A surface O atom (bonded to Si, and to Si of the adsorbate; 0.5 Å below the adsorbate-free surface's top heavy atom) beside the adsorbed product of the step O-H* + SiH3(NSi2H6) → O-SiH2(NSi2H6)* + H2 on amorphous SiO2 with 4.1 OH per nm² (coverage 0.69 per nm²) was studied in r2SCAN on r2SCAN+rVV10 geometries (remark: one small patch, and a learned potential made the glass; the surface is metastable, as it has a lower form; the product may have lower forms), where its net Bader charge of the oxygen atom in the ground state equals -1.63 e and its atoms-in-molecules (AIM) charge on O with the core vacancy present and its charge counted equals -0.91 e.

Within r2SCAN on r2SCAN+rVV10 geometries, a surface O atom (bonded to 2 H and Hf; donating an H bond to O; 0.1 Å above the adsorbate-free surface's top heavy atom) beside intact adsorbed HfBr4 on hydroxylated monoclinic HfO2(-111), with 2.3 terminal OH and 2.3 bridging OH per nm² (coverage 0.76 per nm²) (remark: at best metastable, as a reacted form is lower; a bond of the surface opens) is found to have a net Bader charge of the oxygen atom in the ground state of -1.31 e and an atoms-in-molecules (AIM) charge on O with the core vacancy present and its charge counted of -0.89 e.

An O atom (bonded to H and C; donating an H bond to O) of intact adsorbed acetylacetone (enol) on Mo(110), with half a layer of O in threefold hollows (2×1) (coverage 0.89 per nm²) was studied in r2SCAN on r2SCAN+rVV10 geometries (remark: at best metastable, as a reacted form is lower), where its net Bader charge of the oxygen atom in the ground state equals -1.24 e, its atoms-in-molecules (AIM) charge on O with the core vacancy present and its charge counted equals -0.77 e and its screening electrons gained by the adsorbate with the core hole (Bader count, which overstates charge transfer) equals 0.72.

Within r²SCAN, a nearest-neighbor Cl_O–C_O pair in monoclinic zirconium(IV) oxide (charge -1, on the O site with 4 Zr at 2.15 to 2.27 Å and the O site with 3 Zr at 2.05 to 2.16 Å) is found to have a net Bader charge of one oxygen atom located 3.1 Å from the center of the defect, for the lower-valued of 2 kinds of site there of -1.36 e, a partial charge q from Bader analysis of one O atom 3.1 Å away from the defect center, the higher in signed value of 2 types there of -1.30 e, a Bader effective charge of an individual O atom at a distance of 3.2 Å from the defect center of -1.31 e, a Bader effective charge of an individual O atom at a distance of 3.3 Å from the defect center of -1.35 e, a Bader effective charge of an individual Zr atom at a distance of 3.4 Å from the defect center of 2.57 e and a Bader effective charge of an individual O atom at a distance of 3.9 Å from the defect center of -1.34 e.

A surface O atom (bonded to 3 Ga; level with the surface's top heavy atom; one of 4 alike) of bare (010)-oriented β-Ga₂O₃ surface was studied in r2SCAN on r2SCAN+rVV10 geometries (remark: the surface is metastable, as it has a lower form), where its net Bader charge of the oxygen atom in the ground state equals -1.23 e and its atoms-in-molecules (AIM) charge on O with the core vacancy present and its charge counted equals -0.75 e.

Within r²SCAN, an O atom (bonded to 3 Al at 1.78 to 1.88 Å; 5.2 Å into the amorphous Al2O3 from the electrode's outer plane) in a stack of amorphous Al2O3 between W(110) electrodes (remark: one small model of the interface; the stack has a lower, rebuilt form) is found to have a ground-state net Bader charge on the oxygen atom of -1.73 e and a number of electrons gained by the core-ionized atom in bands within ~1 eV of E_F of 0.00.

Within r2SCAN on r2SCAN+rVV10 geometries, a surface O atom (bonded to 3 Al, and to Al of the adsorbate; level with the adsorbate-free surface's top heavy atom; one of 3 alike) beside reacted AlHMe2 (split into CH3Al (on O), H (on Al) and CH3 (on Al)) on clean α-Al₂O₃(0001) (coverage 0.73 per nm²) (remark: other products may be lower) is found to have a net Bader charge of the oxygen atom in the ground state of -1.70 e, an atoms-in-molecules (AIM) charge on O with the core vacancy present and its charge counted of -0.98 e and a range of initial-state O 1s core-level shifts among like atoms (max − min) of 0.25 eV.

Within r²SCAN, the point defect Hg_In in bixbyite diindium trioxide in Ia-3, cubic (charge +1, on the In site with 6 O at 2.13 to 2.23 Å, atom: O with 1 Hg at 2.04 Å and 3 In at 2.24 to 2.27 Å, 2.0 Å from the defect) is found to have a net Bader charge on O in the ground state of -1.05 e.

Within r²SCAN, an O atom (bonded to 3 Zr at 2.02 to 2.16 Å; 3.9 Å into the amorphous ZrO2 from the electrode's outer plane) in a stack of amorphous ZrO₂ layer between (001)-oriented TiN electrodes with an additional 5.2 oxygen atoms per square nanometre (remark: one small model of the interface) is found to have a ground-state net Bader charge on the oxygen atom of -1.27 e and a number of electrons gained by the core-ionized atom in bands within ~1 eV of E_F of 0.00.

Within r²SCAN, an O atom (bonded to 2 Hf at 1.96 to 1.97 Å with an angle of 132°; 0.8 Å from the defect's centre; 2.8 Å into the amorphous HfO2 from the electrode's outer plane) at an O vacancy (2.1 Å into the amorphous HfO2 from the electrode's outer plane) in a stack of amorphous HfO₂ layer between (001)-oriented TiN electrodes with an additional 5.2 oxygen atoms per square nanometre (remark: one small model of the interface; the stack has a lower, rebuilt form; includes a wider rearrangement of the stack; atoms move off their sites) is found to have a ground-state net Bader charge on the oxygen atom of -1.30 e and a number of electrons gained by the core-ionized atom in bands within ~1 eV of E_F of 0.00.

Within r²SCAN, one oxygen atom introduced into the amorphous WN structure (in one cell, at the most stable site, with nearby atoms W 2.08, W 2.10, W 2.12, W 2.18 Å away) (remark: a learned potential made the glass) is found to have a net Bader charge of the oxygen atom of -1.20 e, an est. partial vol. of O of 4.2 Å^3 and a maximum host-atom displacement d_max (found for tungsten) of 0.19 angstrom.

Within r²SCAN, In on Sn's site next to a vacancy of O in rutile SnO2 in P42/mnm (charge +1) is found to have a Bader effective charge of an individual O atom at a distance of 2.1 Å from the defect center of -1.25 e, an average Bader charge of 2 O atoms 2.3 Å from the defect center of -1.27 e, a Bader effective charge of an individual O atom at a distance of 2.5 Å from the defect center of -1.27 e, a Bader effective charge of an individual Sn atom at a distance of 2.7 Å from the defect center of 2.47 e, an average Bader charge of 2 O atoms 3.1 Å from the defect center of -1.27 e and a Bader effective charge of an individual Sn atom at a distance of 3.2 Å from the defect center of 2.46 e.